Calculated properties

| compound | system | method | remark | result |
|---|---|---|---|---|
| AlN (aluminum nitride) | substitutional Ta on the Al site, charge +1, 1 unpaired electron | PBEsol (partly with r2SCAN force constants) + T-matrix | not checked against measurements; the defect's scattering is probably a little low; a charged defect's resonance can depend on the cell's size; leaves out scattering by the defect's spin or reorientation; from a small supercell, whose images affect the defect strongly; the force constants are rough; sensitive to a small gap between the defect's levels | f$_{res}$,min from the phonon scattering phase shifts, sharp or broad resonance 2.5 THz |
| Ag_Ir at the Σ3 (111)[1$\bar{1}$0] STGB in CsCl-type IrAl | most stable site, one solute atom per 0.62 nm² | DFT-r2SCAN | - | shortest Ag-Al distance from the solute 2.53 Å; shortest Ag-Ir distance from the solute 2.64 Å; Bader charge of solute Ag -1.04 e; Voronoi volume of the Ag solute 15.4 Å³ |